Calculated properties

ilmenite-type MgSiO₃, Se at the Mg position (SeMg), sublattice concentration 1/14 | DFT (r2SCAN) | lattice parameter a: 4.753 Å | c-axis lattice parameter: 13.70 Å | ΔV/V (per-atom volumes): 1.974 %
Li₅CrCl₈ in No. 65, neutral Cl-site vacancy (VCl) (next to 5 Li), supercell of 28 atoms | DFT (r2SCAN) | total magnetic moment per cell: 7 μB | maximum spin magnetic moment on a single atom: 3.372 μB
TiS₂ in No. 141, Te at the Ti position (TeTi), sublattice concentration 1/8 | r2SCAN+D3(BJ)+SOC | computed energy gap between occupied and unoccupied states: 0.000 eV
Ni₆SnGeSe₈ in No. 44 | DFT (r2SCAN) | near-Fermi-level density of states (DOS, window half-width ≈ 0.4 eV): 0.821 states/eV per atom | alloy formation enthalpy from the Amm2 parent compounds Ni₃GeSe₄ and Ni₃SnSe₄: 1.548 meV/atom
Ti₆Ru₇Al₁₆ in No. 225, neutral Ru-site vacancy (VRu) (site 2 of 2), supercell of 29 atoms | rev-vdW-DF2 | near-Fermi-level density of states (DOS, window half-width ≈ 0.4 eV): 0.706 states/eV per atom
CeO2, (111) film, about 9 Å thick | DFT-PBEsol | lattice parameter a: 3.817 Å | nearest-neighbor distance averaged over all atoms: 2.312 Å | geometric thickness (center to center of the outermost atoms): 7.701 Å
TiCuAu₈ in No. 12 | EAM (force field) | G_VRH: 29.28 GPa | Hill Young's modulus EH: 82.63 GPa | ω_max(Γ) of the simulation cell: 199.6 cm-1 | alloy formation enthalpy from the C2/m parent compounds TiAu₉ and TiCu₉: -29.61 meV/atom | Poisson's ratio (Hill): 0.411 | longitudinal wave speed cL in a polycrystal: 3.403 km s⁻¹
Cd₃Hg₃Se₂Te₄ in No. 1, neutral Cd-site vacancy (VCd) (site 2 of 3), supercell of 24 atoms | hybrid DFT (HSE06) (remark: doubtful: the run may have ended in a false, metastable or unconverged electronic or spin state) | computed largest energy gap near the Fermi level: 0.813 eV | computed energy gap between occupied and unoccupied states: 0.019 eV
TaNbPt₁₄ in No. 123, neutral Pt-site vacancy (VPt) (site 5 of 5), 32-atom supercell, referenced to the pure elements | DFT-PBEsol | energy of formation: 1.7 eV
BaZnSe2 in P42/m, (101) surface, 4.3 Å film | DFT (LDA) (remark: doubtful: it includes the strain energy of another functional's geometry) | surface energy: 0.5 J m-2
MgPdGa in No. 189, (101̄0) surface plane, 21.3-Å-thick slab | HSEsol | workfunction: 4.3 eV
HfTaN in No. 129, (100) surface plane, 8.2-Å-thick slab | hybrid DFT (HSE06) (remark: doubtful: it includes the strain energy of another functional's geometry) | surface energy: 2.6 J m-2
ScTiIrNi in F-43m, Pt substituting for Ni, 1 in 8 | HISS | near-Fermi-level density of states (DOS, window half-width ≈ 0.4 eV): 0.496 states/eV per atom
Ti₂GeN in No. 194, Nb at the Ti position (NbTi), sublattice concentration 1/16 | r2SCAN+SOC | near-Fermi-level density of states (DOS, window half-width ≈ 0.4 eV): 0.529 states/eV per atom
Tl₃Cu₃Ta₂S₈ in No. 1, Cd at the Cu position (CdCu) (site 2 of 2), sublattice concentration 1/6 | vdW-DF-C09 | computed largest energy gap near the Fermi level: 1.115 eV | computed energy gap between occupied and unoccupied states: 0.042 eV
CsCoF₃ in No. 194, (112̄0) surface plane, 12.5-Å-thick slab | DFT (r2SCAN) (remark: doubtful: the cell isn't fully relaxed) | maximum spin magnetic moment on a single atom: 2.675 μB
orthorhombic PtSi in Pnma, (110) surface, 9.1 Å film | WC (remark: doubtful: it includes the strain energy of another functional's geometry) | surface energy: 1.8 J m-2
LuAuAl in No. 157, Zn at the Al position (ZnAl), sublattice concentration 1/9 | DFT (r2SCAN) | near-Fermi-level density of states (DOS, window half-width ≈ 0.4 eV): 0.475 states/eV per atom
Pt₆ZnSb in No. 225 | vdW-DF2 | near-Fermi-level density of states (DOS, window half-width ≈ 0.4 eV): 0.561 states/eV per atom
CsMg₄Bi₃ in No. 123, neutral interstitial O (Oᵢ), supercell of 32 atoms | GW (G0W0 from r2SCAN) | computed largest energy gap near the Fermi level: 0.654 eV | computed energy gap between occupied and unoccupied states: 0.654 eV
CrRh₃ in No. 221 | DFT-PBEsol | magnetic moment: 0.3 Bohr magnetons per atom
W₇Ag in No. 65, (010) surface plane, 11.1-Å-thick slab | DFT-PBEsol | workfunction: 4.8 eV
Ta₅WC₆ in No. 12 | BLYP (remark: doubtful) | near-Fermi-level density of states (DOS, window half-width ≈ 0.4 eV): 0.364 states/eV per atom
MnFe₃Co in No. 65 | PET-OMat-S (machine-learned potential) | G_VRH: 84.92 GPa | Hill Young's modulus EH: 217.5 GPa | Poisson's ratio (Hill): 0.281 | longitudinal wave speed cL in a polycrystal: 5.818 km s⁻¹ | polycrystalline transverse sound velocity: 3.214 km s⁻¹ | θD from elastic constants: 474.1 K